DFT results

HfO₂ (polar orthorhombic Pca2₁) doped with Sr on 3.12% of the cation sublattice and charge-balanced by vacancies on 1.56% of O sites, clamped to the polar phase's (111) plane at +2% biaxial strain, in its own lowest orientation, one quasi-random Hf31SrO63 cell / r2SCAN+rVV10 / ECN(Sr): 6.3 / mean Sr bond length: 2.450 Å / ECN(Hf): 6.6 / mean Hf bond length: 2.137 Å / ECN(O): 3.3 / mean O bond length: 2.139 Å
Hf₀.₅Zr₀.₅O₂ (polar orthorhombic Pca2₁) doped with Sr on 3.12% of the cation sublattice and charge-balanced by vacancies on 1.56% of O sites, (111) film at -2% biaxial strain, one quasi-random Zr16Hf15SrO63 cell / r2SCAN+rVV10 / ECN(Sr): 6.3 / mean Sr bond length: 2.426 Å / ECN(Hf): 6.7 / mean Hf bond length: 2.114 Å / ECN(Zr): 6.7 / mean Zr bond length: 2.130 Å
t-ZrO₂:Sr (P42/nmc) with 3.12% Sr on the cation sublattice and 1.56% charge-compensating V_O on the O sublattice, clamped to the polar phase's (001) plane at +1% biaxial strain, in its own lowest orientation, one quasi-random Zr31SrO63 cell / r2SCAN+rVV10 (remark: the tetragonal cell is distorted, and is tetragonal only on average) / ECN(Sr): 6.7 / mean Sr bond length: 2.468 Å / ECN(Zr): 6.2 / mean Zr bond length: 2.138 Å / ECN(O): 3.1 / mean O bond length: 2.142 Å